Within ωB97M-V/SMD//B3LYP-D4 with no outer waters, the aqueous half-reaction [SbOCl2(OH)3]²⁻ + 2 H⁺ + 2 e⁻ ⇌ [SbCl2(OH)3]²⁻ + H2O (remark: this method missed its lab check; the method's mean absolute error on like measurements is 0.49 V) is found to have a standard reduction potential vs SHE of 0.96 V.
Within PBE0-D3(BJ)/SMD//B3LYP-D4 with no outer waters and a literature proton hydration energy, the aqueous half-reaction [MoOF4(H2O)]⁻ + e⁻ ⇌ [MoF4(OH)2]²⁻ (remark: the same calculation in ωB97M-V/SMD missed its lab check; the method's mean absolute error on like measurements is 0.38 V) is found to have a standard reduction potential vs SHE of -0.93 V.
the aqueous half-reaction [VO(OH)(H2O)4]²⁺ + H⁺ + e⁻ ⇌ [VO(H2O)5]²⁺ was studied in r²SCAN-D4/SMD//B3LYP-D4 with no outer waters (remark: the same calculation in ωB97M-V/SMD missed its lab check; the method's mean absolute error on like measurements is 0.26 V), where its standard reduction potential vs SHE equals 1.06 V.
the aqueous half-reaction [MoO2F(OH)(H2O)2] + H⁺ + e⁻ ⇌ [MoOF(OH)2(H2O)2] was studied in ωB97M-V/C-PCM//B3LYP-D4 with no outer waters (remark: the same calculation in ωB97M-V/SMD missed its lab check), where its standard reduction potential vs SHE equals 0.19 V.